Calculated properties

When a (110)-oriented Co$_{2}$ZnGe surface (P4/mmm) (film thickness 6.0 Å) is calculated with HSE06, the work function φ is 4.64 eV.

We ran HSE06 on a (110)-oriented TiW$_{4}$ surface (I4/m) (film thickness 10.0 Å) and found that its work function φ is 4.05 eV.

We ran PBEsol on a (110)-oriented Hf$_{4}$MoPd$_{3}$ surface (P4/mmm) (film thickness 4.6 Å) and found that its work function φ is 4.02 eV.

When a (001)-oriented V$_{11}$Ru surface (Immm) (film thickness 18.7 Å) is calculated with r2SCAN+SOC, the work function φ is 4.85 eV.